Calculated properties

r2SCAN with semicore states gives a Ga atom (bonded to 4 O at 1.83 to 1.87 Å) in reduced-density amorphous InGaZnO4 (ρ = 4.75 g cm⁻³) (quenched, defect-free, sample ID 7) (remark: such values missed their lab check; a learned potential made the glass) a ⁷¹Ga quadrupole coupling C_Q (eQV_zz/h) of 12.9 MHz.